Calculations on a single Ru adatom at an A step (with a square microfacet) of Re(0001) with RPBE (remark: the same calculation in r2SCAN+rVV10 missed its lab check on barriers) yield a hopping barrier on the upper terrace of 0.581 eV, a hopping barrier along the step's foot of 1.147 eV, a barrier for descending the step by a hop, from its upper edge of 1.015 eV, a Ehrlich-Schwoebel barrier by a hop (descent saddle less terrace saddle) of 0.255 eV, a barrier for descending the step by exchange, from its upper edge of 0.873 eV and a Ehrlich-Schwoebel barrier by exchange (descent saddle less terrace saddle) of 0.113 eV.
Calculations on the reaction Si2H6* → SiH3SiH2* + H* on Si-terminated NbSi2(10-12) precovered with 7.8 CH3O per nm² (1.53 nm² cell) with harmonic transition-state theory on rev-vdW-DF2 (remark: this method missed its lab check on clean surfaces' barriers; the surface itself rearranges; the barrier may be far too high, as the top wasn't joined to the reactant; no saddle, as the path falls straight to the products) yield a log10 of the reaction probability per collision from the gas (300 °C, if the layer doesn't block it) of -12.8.
Calculations on SiH3CH3* → CH3* + SiH3* on Cl-precovered (6.9 nm⁻²) Ni/Si-terminated NiSi(111) (1.16 nm² cell) with RPBE//rev-vdW-DF2 (remark: the barrier may be too high, as the path starts above the reactants' lowest state; the saddle has no imaginary mode on a rigid slab; the layer rearranges into a higher form than its reference, and a lower one may exist) yield an energy of the transition state relative to the gas-phase reactant of 2.96 eV.
With hybrid DFT (HSE06), we obtain for Nb on Ge's site in cristobalite-like GeSe2 (I-42d) a distance from the Nb atom to its nearest neighbour, Se (charge +1) of 2.41 Å, a displacement of the Nb atom from the lattice site (charge +1) of 0.03 Å, a distance from the Nb atom to its nearest neighbour, Se (charge 0) of 2.43 Å, a displacement of the Nb atom from the lattice site (charge 0) of 0.01 Å, a distance from the Nb atom to its nearest neighbour, Se (charge -2) of 2.47 Å and a displacement of the Nb atom from the lattice site (charge -2) of 0.34 Å.
With DFT (PBEsol), we obtain for Ru substituting for Co at the coincidence interface of Si-terminated CoSi2(111) with Ru(0001) (one solute atom per 0.86 nm², matched at 7:13 surface cells, rotated by 5.2°, Ru strained by 2% and 2%) (remark: not checked against measurements; an idealized interface, with no sites tried inside the Ru) a segregation energy from a substitutional site in bulk CoSi2 (negative if bound) (most stable site) of -1.36 eV.
With hybrid DFT (HSE06), we obtain for Ir on Al's site in alpha-Al2O3 (R-3c) (charge -2, spin 1, about C3 symmetry, nucleus: Ir with 6 O at 2.13 to 2.32 Å, part of the defect and with the most spin) (remark: this charge is never the stable one) a net spin on the atom (in its Voronoi cell) of 1.542 electrons, a net s spin on the atom (in its PAW sphere) of 0.032 electrons, a net p spin on the atom (in its PAW sphere) of 0.012 electrons, a net d spin on the atom (in its PAW sphere) of 1.538 electrons and a net f spin on the atom (in its PAW sphere) of 0.001 electrons.
Calculations on a substitutional nitrogen impurity at the oxygen site next to a substitutional germanium impurity at the zirconium site in monoclinic ZrO2 (charge +4, at a 3-fold site of O, C1 symmetry, local vibrational mode: the highest of 2, mainly a stretch of O-N) with RPBE at r2SCAN's lattice (remark: its lab check passed, but had no case like this) yield a harmonic wavenumber of 1218 cm-1.
Calculations on a C atom (in C9H21O3Ti; bonded to 3 H and C; one of 6 alike) of the adsorbed product of the step O-H* + Ti(OiPr)4 → O-Ti(OiPr)3* + iPrOH on hydroxylated β-Ga2O3(010), with 5.8 terminal OH and 5.8 bridging OH per nm² (coverage 0.73 per nm²) with HSE06 ΔSCF on r2SCAN+rVV10 geometries (remark: not checked against measurements; the product may have lower forms) yield a core-level C 1s binding-energy shift (relative to C bonded to 3 H and C in gaseous Ti(OiPr)4) of -0.28 eV.
With DD-PBE0 on HSE06 geometries, we obtain for a magnesium vacancy next to a substitutional sodium impurity at the magnesium site in MgO (charge 0, spin 3/2, about Cs symmetry, nucleus: Mg with 6 O at 2.00 to 2.22 Å, 4.7 Å from the atom with the most spin) a quadrupole coupling eQVzz/h of ²⁵Mg of 6.26 MHz and a net spin on the atom (in its Voronoi cell) of 0.009 electrons.
With LAK on r2SCAN geometries, we obtain for an In atom (bonded to 5 O; to 6 O without the defect; 2.61 Å from the defect) at interstitial H (charge -1; as a hydroxyl; nearest metals In at 2.5 Å, Zn at 2.5 Å, In at 2.6 Å, In at 2.7 Å and In at 3.0 Å) in amorphous In-Zn oxide (In:Zn = 2:1) (remark: such values missed their lab check, which had only other elements; a learned potential made the glass; it may ionize in a larger cell; metals trap two of the electrons, and in HSE06 such forms are almost never as stable as charge +1) a quadrupole coupling C_Q of ¹¹⁵In of 250 MHz.
Calculations on Mg-substituted AlP (F-43m, Al-site dopant fraction 6.25%, dopant concentration 1.5×10²¹ cm⁻³) (periodic array of neutral dopants, at the undoped r2SCAN lattice, no spin-orbit coupling) with HSE06 on r2SCAN geometries (remark: not checked against measurements) yield a number of free holes per dopant of 1 and a calculated band gap of the undoped host of 2.284 eV.
With PBEsol on r2SCAN geometries, we obtain for the recoil ejection of F from the surface of GaN(0001), with three F for every four top Ga atoms (kick along the outward normal to the F atom, which has 1 F-Ga bond to the surface and is outermost, 1.05 nm² cell at 0 K) (remark: not checked against measurements) a frozen-atom removal energy (to take neutral F far away with every atom frozen) of 5.75 eV.
With r2SCAN molecular dynamics, we obtain for one impact of a neutral 50 eV Ar atom on rearranged form of bare β-Si3N4(0001) (incident at 75° from the normal, on a line that passes 1.55 Å from N 0.5 Å below the top and 1.64 Å from Si 0.9 Å below the top, slab at 0 K) (remark: one trajectory, not a mean) a kinetic energy of the atoms that stay (at the run's end, after 188 fs) of 3.40 eV, a gain in potential energy (at the run's end, after 188 fs) of 3.18 eV and an energy carried off by the damping that stands for the surrounding solid (at the run's end, after 188 fs) of 2.93 eV.
Calculations on the product complex of the gas-phase ligand exchange WH(CH3)5 + SiH4 → WH2(CH3)4 + SiH3CH3 (singlet) with PBE0-D3(BJ)//ωB97X-D3(BJ) (remark: not checked against measurements) yield an enthalpy at 298 K relative to the separated reactants of -117.5 kJ/mol.
With RPBE//rev-vdW-DF2, we obtain for the reaction Mo(Cp)* → Mo* + (Cp)* on Mo/Si-terminated tetragonal MoSi2(110) (remark: DFT didn't follow the whole path) an activation barrier from the adsorbed reactant of 2.66 eV.
Calculations on an O atom (neighbours Ga at 1.86 Å (which has 4 O), Zn at 2.05 Å (5 O), Ga at 2.06 Å (3 O), In at 2.36 Å (5 O); 2.63 Å from the defect) at an O vacancy (charge 0; the missing O was bonded to 2 In, 1 Ga and 1 Zn; nearest metals Ga at 1.5 Å, Zn at 2.2 Å, In at 2.3 Å, In at 2.8 Å and Ga at 3.3 Å) in InGaZnO4 (amorphous, quench rate = 270 K/ps) (1 eV broadening, energy scale calibrated to ZnO's measured peak) with r2SCAN with half a core hole (remark: not checked against measurements; a learned potential made the glass) yield a peak cross-section of the O K-edge absorption (1st of 2 peaks) of 1.09 Mb and a peak cross-section of the O K-edge absorption (2nd of 2 peaks) of 0.85 Mb.
Calculations on HfO2:Mg,W (6.25 and 6.25 cat%, respectively) in the monoclinic P21/c phase (stress-free, one quasi-random Hf28Mg2W2O64 cell) with DFT (PBEsol) (remark: not checked against measurements) yield a mean optical permittivity of 5.07.
Calculations on a phosphorus vacancy next to a substitutional carbon impurity at the phosphorus site in InP (charge +2, Cs symmetry, local vibrational mode: the highest of 3, mainly a stretch of In-C) with RPBE at r2SCAN's lattice yield a harmonic wavenumber (64-site cell, one k-point) of 582 cm-1.
With CCSD(T)//ωB97X-D3(BJ), we obtain for gaseous HfF4(NCMe) (name: (acetonitrile)tetrafluorohafnium) (remark: not checked against measurements) a vertical ionization energy of 13.75 eV and an adiabatic ionization energy (the cation is rearranged) of 11.39 eV.
With r2SCAN on PBEsol geometries, we obtain for randomly placed interstitial H atoms in Al3Sc (Pm-3m) (2.9 per 100 lattice sites, begun on the site that a learned potential chose) (remark: the interstitials may not be on their most stable site) a change in energy per interstitial (if begun instead on the site that a DFT search chose) of 0.01 eV.
With DFT (r2SCAN), we obtain for a Ga atom (bonded to 4 O; 3.49 Å from the defect) at an O vacancy holding one H (charge -1; as H on metal; the missing O was bonded to 2 Ga and 1 Zn; nearest metals Ga at 1.5 Å, Ga at 1.7 Å, Zn at 2.3 Å, Ga at 3.2 Å and Ga at 3.3 Å) in a-InGaZnO (In:Ga:Zn = 1:3:2) (remark: not checked against measurements; a learned potential made the glass; metals trap two of the electrons, and in HSE06 such forms are almost never as stable as charge +1; without the cell's charged background, about 0.2 eV higher per unit of positive charge; with the core hole its sign may differ) an initial-state Ga 1s binding-energy shift (relative to its element's mean in the defect-free film) of 0.14 eV and an initial-state Ga 1s binding-energy shift (relative to the same atom without the defect) of 0.01 eV.
Calculations on splitting of SiH3OC(CH3)(CHC(CH3)(O))* on Ir(100) into co-product adsorbates acetylacetonate (acac*) and SiH3* (acac: acetylacetonate) with harmonic transition-state theory on r2SCAN+rVV10//rev-vdW-DF2 (remark: the same calculation in rev-vdW-DF2 missed its lab check on barriers; the path may rise further; it probably has a faster way to split; only an estimate, as no saddle converged; a reactant or product has no intact minimum; further bonds break past the saddle) yield a log10 of the reaction probability per collision from the gas (300 °C) of 0.0.
With r2SCAN+rVV10, we obtain for one Sn atom on free-standing monolayer 1H-MoSe2 with O in place of one Se of the upper face (where it lands from below) (remark: this method missed its lab check) a height above the sheet's mid-plane of -4.36 Å.
Calculations on SiH3SiH2SiH2 adsorbed on Ni-terminated δ-Ni2Si(100) (axes b < a < c) precovered with 13.4 Si per nm² (1.05 nm² cell) with optB88-vdW//rev-vdW-DF2 (remark: the same calculation in rev-vdW-DF2 missed its lab check on clean surfaces; the surface itself rearranges) yield a formation energy (against SiH4(g) and H2(g)) of -1.12 eV.
With r2SCAN on HSE06 geometries, we obtain for Al on Si's site next to Sn on Si's site in α-quartz SiO2 (P3221) (charge 0, spin 1/2, about C1 symmetry, nucleus: Si with 4 O at 1.59 to 1.62 Å, 3.34 Å from the atom with the most spin) (remark: HSE06, which gave the structure, may spread the hole too far; the isotropic part lacks core polarization) an isotropic ²⁹Si hyperfine coupling a of 2.64 MHz and an axial ²⁹Si hyperfine coupling b (A∥ = a + 2b) of -0.36 MHz.
With r2SCAN+rVV10, we obtain for a neutral Pb atom on Si's site in clean Si(001)-(2×1) modelled with a four-dimer supercell (1.18 nm² cell) (remark: this method missed its lab check) a segregation energy from the ninth atomic layer to the sixth atomic layer (negative if favourable) of -0.03 eV.
With DFT (r2SCAN), we obtain for an O atom (bonded to 3 In and 1 Ga; 3.64 Å from the defect) at an O vacancy holding one H (charge +1; as H on metal; the missing O was bonded to 3 In and 1 Ga; nearest metals Ga at 1.9 Å, In at 2.3 Å, In at 2.6 Å, In at 2.7 Å and Ga at 3.6 Å) in amorphous In-Ga oxide (In:Ga = 1:1) (remark: such values missed their lab check; a learned potential made the glass; the sign means little, as η is near 1) a quadrupole coupling C_Q of ¹⁷O of -1.71 MHz and a field-gradient asymmetry η of 0.98.
Calculations on a C atom (bonded to 3 H and Si; one of 3 alike) of intact adsorbed SiMe3Cl on bare (110)-oriented tantalum surface (coverage 0.81 per nm²) with RPBE ΔSCF on r2SCAN+rVV10 geometries (remark: not checked against measurements; at best metastable, as a reacted form is lower; the hole is probably overscreened in this small cell; a charge-transfer final state, so the main line may lie higher) yield a core-level C 1s binding-energy shift (relative to C bonded to 3 H and Si in gaseous SiMe3Cl, after adding the adsorbate-free surface's work function) of -0.36 eV.
With r2SCAN+rVV10, we obtain for the reaction Si-O + H2 → Si-H + H-O of one molecule with one Si-O bond in amorphous SiOₓ with x = 1.5 (modelled as Si44O66) (at one 1.66 Å bond picked for a low transition state, with the attacked Si bonded to 2 O and 2 Si, and the leaving O to 2 Si at an angle of 147° to the bond) (remark: barely checked against measurements; the glass is a bond-switching model; probably about 0.2 eV too low, to judge by coupled cluster on molecules) a transition-state energy (relative to the free gas and the empty glass) of 1.81 eV and an activation barrier (from the molecule's lowest state beside the bond) of 1.95 eV.
Calculations on sulfur trapped by the silicon vacancy in TiSi (No. 62) (S next to 7 Ti and 2 Si, including the vacancy's formation, S taken from S2 gas, removed Si referred to the pure element) with DFT (r2SCAN) (remark: not checked against measurements) yield a solution energy (without zero-point energy) of -0.28 eV and a solution energy (with zero-point energy) of -0.26 eV.
With DFT-LDA, we obtain for an antiparallel bilayer of H-WTe2 on HfS2 sliding from AbC AcA to AbC BaB stacking (sites lettered from the bottom, anions in capitals, strained to a common lattice) (remark: not checked against measurements; rough, as the gap is nearly or fully closed; the LDA lacks long-range dispersion) an interlayer binding energy (in AbC AcA stacking) of 15.40 meV/Å².
With DFT (PBEsol), we obtain for a cell of 16 SrO formula units in the NaCl structure with 1 Be substituting for Sr (stress-free, space group R3m, pseudocubic axes a ≤ b ≤ c, single domain at 0 K and fixed strain) (remark: not checked against measurements) a permittivity between fields of ±1 MV/cm (along c) of 17.6, a polarization induced by 1 MV/cm (along c) of 1.47 μC/cm² and an energy density stored at 1 MV/cm (along c) of 0.74 J/cm³.